Calculated properties

Hf2Zr2C3 in P-1, N_C (next to 3 Hf and 3 Zr), 1 in 12
functional: MACE-MPA-0 (machine-learned potential)
substitution energy: -1.7 eV

InSb5Te9 in P1, neutral Sb interstitial, 30-atom cell
functional: rVV10
density of states within about 0.4 eV of the Fermi level: 0.308 states/eV per atom

Fe4Pt2Pd5Ni5 in Cm
functional: PET-OMat-S (machine-learned potential)
shear modulus (Hill average): 79.88 GPa
Young's modulus (Hill average): 201.8 GPa
Poisson's ratio (Hill average): 0.263

BaSr5Mg4 in P4/mmm, Sr_i⁰, 40-atom cell, from the pure elements
functional: DFT-PBEsol
formation energy: 1.7 eV

LaY3As4 in Cmmm, As_i⁰, 48-atom cell, from the pure elements
functional: hybrid DFT (HSE06)
remark: doubtful: it includes the strain energy of another functional's geometry
formation energy: 2.8 eV

H-phase Ti2AlC, Bi_Ti, 1 in 16
functional: hybrid DFT (HSE06)
substitution energy: 5.6 eV

(100) PdGa3 surface in Cmcm, 8.5 Å film
functional: MS1
density of states within about 0.2 eV of the Fermi level: 0.279 states/eV per atom

Zr4CuC2N in R-3m, Va_C⁰, 32-atom cell
functional: DFT-PBEsol
remark: doubtful: the cells may differ in a second way, such as a distortion that only some of them made, so their differences needn't come from the stated change
density of states within about 0.4 eV of the Fermi level: 0.515 states/eV per atom